Calculated properties

crystal; symmetry; system; method; remark; result
CdSnWO6 (cadmium tin tungsten oxide); P4_2nm, no. 102; (100) surface plane, 7.3 Å thick; HISS; -; theoretical smallest direct gap 4.593 eV
ZrTa2; Fd-3m; neutral Ta-on-Zr antisite, 24-atom cell; HSE06; -; DOS within ~0.4 eV of E_F 1.611 states/eV per atom
WTi2VC4 (tungsten titanium vanadium carbide); R-3m, no. 166; Zr at the W position, 1/4 substitution; HSE06; -; substitution energy -1.53 eV
Ge3Hf2SiTa4; Amm2, no. 38; -; AM05; doubtful: it includes the strain energy of another functional's geometry; formation energy per atom -0.56 eV atom⁻¹
Cu3AsTe4; I-42m; Ge substituting for As, 1 in 4; HSE12; -; DOS within ~0.4 eV of E_F 0.188 states/eV per atom
LuPb2 intermetallic; I4/mmm, no. 139; (100) surface plane, 5.8 Å thick; HSE06; -; theoretical band gap E_g 0.00 eV
CN; Pnnm, no. 58; Ga at the N position, 1/24 substitution; HSE06; -; "theoretical largest energy gap near the Fermi level 4.255 eV; theoretical energy of the lowest unoccupied state relative to the highest occupied state 4.255 eV"
NaPoSe2; I4_1/amd, no. 141; -; HSE06; -; DOS within ~0.4 eV of E_F 0.158 states/eV per atom
TiNi5 intermetallic; Cmmm, no. 65; (010) surface plane, 5.3 Å thick; MS-PBEl; -; DOS within ~0.2 eV of E_F 1.134 states/eV per atom
Au3Al2 intermetallic; Pnma, no. 62; (100) surface plane, 17.9 Å thick; HSEsol; doubtful: it includes the strain energy of another functional's geometry; surface formation energy 1.50 J/m2
CsK3Sc4Te8 (cesium potassium scandium telluride); Imm2, no. 44; -; BLYP; doubtful; electron effective mass m* 0.73 m_0
PtAuAg2 intermetallic; R-3m, no. 166; (11-20) surface plane, 5.6 Å thick; TM; -; electron work function 4.54 eV
Pd3Au8; C2/m; -; vdW-DF2; -; DOS within ~0.4 eV of E_F 0.314 states/eV per atom
BBa2Pd6Sb; C2/m, no. 12; neutral B self-interstitial, supercell of 30 atoms; r²SCAN; -; maximum atomic displacement in the host lattice 0.408 Å
Sr2YAgSe4 (strontium yttrium silver selenide); P2/m, no. 10; -; rev-vdW-DF2; -; "theoretical largest energy gap near the Fermi level 0.624 eV; theoretical energy of the lowest unoccupied state relative to the highest occupied state 0.624 eV"
Pd3In intermetallic; Pm-3m, no. 221; Li at the In position, 1/8 substitution; BEEF-vdW; doubtful: it includes the strain energy of another functional's geometry; substitution energy 0.83 eV
Au5In2Sb2 (gold indium antimonide); P-3m1, no. 164; (11-20) surface plane, 4.1 Å thick; HISS; -; electron work function 4.84 eV
O2SYb2; P-3m1, no. 164; -; PBEsol; -; mean atomic volume 15.0 Å³ per atom
RbNiBr3 (rubidium nickel bromide); P6_3/mmc, no. 194; (10-10) surface plane, 12.5 Å thick; HISS; not the ground state; electron affinity χ 2.54 eV
NbZnGa; P4/nmm; -; PET-OMAD-S (machine-learned potential); -; bulk modulus 135 GPa
RbFeSe2 (rubidium iron selenide); C2/c, no. 15; As at the Se position, 1/16 substitution; SCAN+rVV10; doubtful: it includes the strain energy of another functional's geometry; substitution energy 1.89 eV
BaCaPb intermetallic; P4/nmm, no. 129; (101) surface plane, 13.3 Å thick; TASK; -; electron affinity χ 3.21 eV
Pt5Pd4 intermetallic; Immm, no. 71; -; MACE-MPA-0 (machine-learned potential); -; mean atomic volume 15.5 Å³ per atom
BaAs (barium arsenide); P-62m, no. 189; -; r²SCAN; -; orientationally averaged effective hole mass (harmonic average) 0.758 m_0